K4 La3 Pa1 S8 (R3̄m) / r2SCAN+rVV10 / volume 28.0 Å³/atom
Ac1 I4 Tl1 (C2/m) / r2SCAN+rVV10 / volume 48.0 Å³/atom
Co2 O24 P6 Ti3 V1 (P1) / r2SCAN+U / volume 12.2 Å³/atom
As3 Bi1 (R3̄m) / r2SCAN+rVV10 / volume 26.2 Å³/atom
Au5 Sc6 Sn1 (Immm) / r2SCAN meta-GGA / volume 19.9 Å³/atom
C1 Na2 S3 (C2/c) / r2SCAN meta-GGA / volume 21.5 Å³/atom
Cs4RbPu3O12 (I4/mmm) / r2SCAN meta-GGA / volume 18.0 Å³/atom
Sr2IrAuAl4 (Amm2) / r2SCAN meta-GGA / volume 22.7 Å³/atom
Mo2CoB2 (Immm) / r2SCAN meta-GGA / volume 10.1 Å³/atom
C1 Hf2 Sc2 Sn2 (I4/mmm) / r2SCAN meta-GGA / volume 21.1 Å³/atom
Au1 Br7 Cs4 (C2/m) / r2SCAN+rVV10 / volume 42.0 Å³/atom
CrTi3Te6 (R-3) / r2SCAN meta-GGA / volume 26.2 Å³/atom